{"compound": "monoclinic Al2(Se2O5)(SeO3)2", "space_group": "#7", "method": "r2SCAN", "mean on site force constant (Al) [N/m]": 295, "mean on site force constant (Se) [N/m]": 534, "mean on site force constant (O) [N/m]": 265}
{"compound": "BaP3", "space_group": "C2/m", "method": "r2SCAN+rVV10", "mean on site force constant (Ba) [N/m]": 65, "mean on site force constant (P) [N/m]": 167}
{"compound": "Ba3CrO6", "space_group": "Cmc21", "method": "r2SCAN", "mean on site force constant (Ba) [N/m]": 110, "mean on site force constant (Cr) [N/m]": 976, "mean on site force constant (O) [N/m]": 196}
{"compound": "beta-yttrium pyrosilicate", "method": "r2SCAN", "mean on site force constant (Y) [N/m]": 250, "mean on site force constant (Si) [N/m]": 720, "mean on site force constant (O) [N/m]": 300}
{"compound": "cubic LiTl3F6", "space_group": "#225", "method": "r2SCAN", "mean on site force constant (Li) [N/m]": 33, "mean on site force constant (Tl) [N/m]": 119, "mean on site force constant (F) [N/m]": 68}
{"compound": "orthorhombic Ho(TeO3)Cl", "space_group": "#62", "method": "r2SCAN", "mean on site force constant (Ho) [N/m]": 225, "mean on site force constant (Te) [N/m]": 507, "mean on site force constant (Cl) [N/m]": 47, "mean on site force constant (O) [N/m]": 231}
{"compound": "monoclinic PtSnSe4", "space_group": "#10", "method": "r2SCAN+rVV10", "mean on site force constant (Pt) [N/m]": 287, "mean on site force constant (Sn) [N/m]": 161, "mean on site force constant (Se) [N/m]": 132}
{"compound": "monoclinic Gd2Cl3 (gadolinium sesquichloride)", "space_group": "#12", "method": "r2SCAN+rVV10", "mean on site force constant (Gd) [N/m]": 120, "mean on site force constant (Cl) [N/m]": 72}